We ran TM on HfInN2 in P4/mmm and found that its density of states N(E) averaged over approximately EF ± 0.4 eV is 0.279 states/eV per atom and its mixing enthalpy with respect to Fm-3m HfN and Fm-3m InN is 198.2 meV/atom. We ran r2SCAN on Si9Sn7 in R3m (remark: metallic, and in good metals electrons carry most of the heat; the lattice part leaves out scattering by electrons, so may be too high) and found that its minimum optical phonon frequency ω_min at the Γ point (imaginary modes negative) is 26.16 cm^-1 and its lattice thermal conductivity in the c direction at 300 K is 4.098 W/mK.